First-principles data

delta′-NbN (P63/mmc), As substituting for N, 1 in 18 / HSE / substitution energy E_sub 5.8 eV
trigonal YSb₄Te₇ (P-3m1), manganese substituting for antimony (Mn_Sb) (6-fold site), 1 out of 12 / r2SCAN+D3(BJ) (remark: doubtful: it includes the strain energy of another functional's geometry) / substitution energy E_sub -1.4 eV
orthorhombic ZnHgS₂ (Pna2₁), phosphorus substituting for sulfur (P_S) (site 1 of 2), 1 out of 16 / MACE-MPA-0 (machine-learned potential) / substitution energy E_sub 1.1 eV
monoclinic Cd₃PbSe₂Te₂ (Cm), arsenic substituting for tellurium (As_Te) (next to 4 Cd), 1 out of 8 / PET-OMat-S (machine-learned potential) / substitution energy E_sub 1.1 eV